When In3Pd2Y (P6/mmm, No. 191) is calculated with WC, the average DOS within approximately ±0.2 eV of the Fermi level is 0.426 states/eV per atom.

We ran GGA-PBEsol on Al4Ru5Nb (P4/mmm, No. 123) (pressure: 6 GPa) and found that its average DOS within approximately ±0.2 eV of the Fermi level is 0.609 states/eV per atom.

We ran MS2 on Al3CuRu (I4mm, No. 107) and found that its average DOS within approximately ±0.2 eV of the Fermi level is 0.208 states/eV per atom.

When Sc2SbS (R-3m, No. 166) is calculated with GGA-PBEsol, the average DOS within approximately ±0.2 eV of the Fermi level is 0.471 states/eV per atom and the ⟨v_F⟩ is 4.754 10⁵ m/s.